Formula & Space group & Case & Method & Remark & ²⁷Al quadrupolar coupling constant [MHz] & Atomic spin population (Voronoi partitioning) [electrons] \\
\hline
wurtzite AlN & P63mc & Co on Al's site, charge -2, spin 1, about C1 symmetry, nucleus: Al with 4 N at 1.81 to 1.94 Å, 3.01 Å from the atom with the most spin & r2SCAN on HSE06 geometries & - & -7.79 & -0.003 \\
θ-alumina & No. 12 & $\mathrm{F_{O}}$-$\mathrm{Mg_{Al}}$ pair, charge +1, spin 1/2, on the O site with 3 Al at a mean 1.83 Å and the Al site with 6 O at a mean 1.93 Å, about C1 symmetry, nucleus: Al with 4 O at 1.73 to 1.83 Å, 1.83 Å from the atom with the most spin & DD-PBE0 on HSE06 geometries & HSE06, which gave the structure, may spread the hole too far & 10.9 & -0.003 \\